compound & symmetry & method & calculated min. direct gap [eV] \\
\hline
PbSrPBr & R3m & HSE06 hybrid DFT & 1.958 \\
wurtz-stannite Cu2HgSiS4 & - & GGA-PBEsol & 0.524 \\
FrAg2CuTe2 & C2/m & DFT-LDA & 1.898 \\
Os2As2TeSe & P-1 & r2SCAN meta-GGA & 1.314 \\